First-principles data

Compound & Space group & System & Functional & Remark & Result \\
\hline
amorphous indium gallium zinc oxide with an atomic ratio of In:Ga:Zn = 2:1:3 & - & random O atom, defect-free & r²SCAN with a full core hole & such values missed their lab check; a learned potential made the glass & normalized first moment of the O K-edge absorption spectrum over 528–548 eV (1 eV broadening, calibrated to the measured ZnO peak, 5-site average for O bound to 2 In, 1 Ga and 1 Zn) 538.65 eV; O K-edge XAS centroid (528–548 eV, 1 eV broadening, calibrated to the measured ZnO peak), averaged over the 8 sites bonded to 2 In and 2 Zn 538.33 eV; O K-edge XAS centroid (528–548 eV, 1 eV broadening, calibrated to the measured ZnO peak), averaged over the 6 sites bonded to 3 In and 1 Zn 538.27 eV; normalized first moment of the O K-edge absorption spectrum over 528–548 eV (1 eV broadening, calibrated to the measured ZnO peak, 4-site average for O bound to 1 In, 1 Ga and 1 Zn) 538.39 eV; normalized first moment of the O K-edge absorption spectrum over 528–548 eV (1 eV broadening, calibrated to the measured ZnO peak, 11-site average for O bound to 1 In, 1 Ga and 2 Zn) 538.46 eV; O K-edge XAS centroid (528–548 eV, 1 eV broadening, calibrated to the measured ZnO peak), averaged over the 4 sites bonded to 1 In and 3 Zn 538.61 eV \\
a free-standing (110) film of 6 cation layers cut from rutile (P42/mnm) TiO2 & - & 2×1 cell, bare, doped with 1 Ca for Ti and 1 O vacancy per 38 Å² cell, dopants in the second cation layer & one-shot HSE06 on r²SCAN+rVV10 orbitals and geometries & the same calculation in r2SCAN+rVV10 missed its lab check; includes a move of the O vacancy to the surface & energy change on moving Ca from the film's middle to the site, negative if favorable -0.130 eV per Ca \\
amorphous InGaZnO$_{4}$ with an amorphous Al$_{2}$O$_{3}$ overlayer & - & Al atom (bonded to 4 O at 1.75 to 1.82 Å; 1.3 Å from the defect's centre; 0.1 Å into the amorphous InGaZnO4 from the interface) at an O vacancy with added 2 Cl (charge 0; 0.9 Å into the amorphous InGaZnO4 from the interface) in a stack & PBEsol ΔSCF on HSE06 geometries & atoms' shifts narrowly missed their lab check; one small model of the interface; includes a wider rearrangement of the stack; the frozen core made Al's shifts 12% off in test molecules & change in the same atom's Al 2p binding energy on introducing the defect 0.40 eV; Al 2p binding-energy shift excluding final-state screening, vs. the same atom with no defect 0.41 eV; final-state contribution to the Al 2p core-level shift relative to the same atom without the defect -0.01 eV \\
diamond-cubic germanium & No. 227 & Si-vacancy complex, net spin 2 μB at charge -2 and 1 μB at charge -3 & HSE06 + one-dimensional multiphonon theory & the spin is unsure; the pair isn't bound at some charges; depends on the cell's size; from an extrapolated curve; other routes probably dominate; such values missed their lab check badly, and real capture can be far faster & electron capture cross-section σ$_{n}$ at 300 K via direct multiphonon emission, defect charge q = -2 before capture 4.8e-18 cm²; electron capture cross-section σ$_{n}$ at 150 K via direct multiphonon emission, defect charge q = -2 before capture 1.4e-19 cm²; electron capture cross-section σ$_{n}$ at 450 K via direct multiphonon emission, defect charge q = -2 before capture 2.1e-17 cm²; electron capture coefficient C$_{n}$ at 300 K by direct multiphonon capture, initial charge state -2 1.2e-10 cm³/s; E$_{a}$ of the electron capture cross section around 300 K, defect initially in charge state -2 0.11 eV \\